Calculated properties

Formula  Space group  Method  Result  experiment
C15 HfV2  Fd-3m  PBE+D3  spin contribution to the V magnetic moment 0.00 μ_B  -
A15 vanadium-gallium  -  r²SCANh  spin contribution to the V magnetic moment 1.64 μ_B  -
Heusler Ni2SnV  Fm-3m, cubic  BLYP  spin contribution to the V magnetic moment 1.22 μ_B  -
D022 VPt3  I4/mmm  revTPSS  spin contribution to the V magnetic moment 0.82 μ_B; spin contribution to the Pt magnetic moment 0.04 μ_B  VPt3 (phase not stated): ordered moment = 1 μB (for V, 1.7 K, atomically ordered)
lacunar spinel GaV4Se8  F-43m  HSEsol  spin contribution to the V magnetic moment 1.75 μ_B  -
CdI2-type VCl2  P-3m1  vdW-DF2  spin contribution to the V magnetic moment 2.44 μ_B  -
monoclinic I5LaO16V  P2_1/c, monoclinic  PBE+D3  spin contribution to the V magnetic moment 0.65 μ_B  -
1T-VSe2  P-3m1  PBEsol  spin contribution to the V magnetic moment 0.31 μ_B  -
C40 vanadium disilicide  P6_422, hexagonal  revPBE+D3  spin contribution to the V magnetic moment 0.00 μ_B  -
rock-salt vanadium nitride  Fm-3m, cubic  r2SCAN  spin contribution to the V magnetic moment 1.05 μ_B  -
lacunar spinel AlS8V4  F-43m, cubic  HSE06  spin contribution to the V magnetic moment 1.67 μ_B  -
monoclinic hexavanadium tridecaoxide  C2/m, monoclinic  optB88-vdW  spin contribution to the V magnetic moment 0.72 μ_B; spin contribution to the O magnetic moment 0.11 μ_B  -